U4Hf3P8 (R-3m) was studied in r²SCAN, where its max. atomic moment equals 2.08 μB, its J_s equals 0.00 T, its spin polarization ratio at the Fermi energy (absolute value) equals 0.00 % and its energy advantage of parallel spin alignment over the best alternative arrangement equals -18.2 meV per magnetic atom.
Within r²SCAN, ZrTaN (P4/nmm) is found to have a volume of 14.5 A^3/atom.